DFT results

* K4Ce3PuS8 (space group R-3m): r²SCAN+rVV10 electron mass (in the ab plane) 11 m_e
* C20H34N4O4S2 (space group P-1): r²SCAN+rVV10 electron mass (at 20° from the normal to the bc plane) 1.1 m_e, electron mass (at 15° from [110]) 1.4 m_e, electron mass (at 5° from the normal to the ab plane) 8.9 m_e
* Bi2 O9 Sr4 (space group P2_1/c): r2SCAN electron mass (along b) 0.62 m_e, electron mass (along a) 1.3 m_e, electron mass (normal to the ab plane) 1.9 m_e
* K2 Li1 Pa1 Te4 (space group P2/m): r²SCAN+rVV10 electron mass (along b) 3.9 m_e